Computed values

When the neutral V_Si defect in PdHfSi (Pnma) (supercell size: 24 atoms, reference: pure elements) is calculated with PBE, the defect formation energy is 3.20 eV.
When a neutral Sc vacancy in ScCu2AlO4 (P-3m1) (32-atom cell, from the pure elements) is calculated with r²SCAN, the defect formation energy is 11.04 eV.
We ran MACE-MPA-0+D3(BJ) (machine-learned potential) on a neutral P vacancy (next to 3 Al and 1 In) in InAl2P3 (Imm2) (30-atom cell, from the pure elements) and found that its defect formation energy is 3.08 eV.
We ran PBEsol on a neutral N interstitial in theta-Al2Cu (I4/mcm) (24-atom cell, Al-rich) and found that its defect formation energy is -1.23 eV.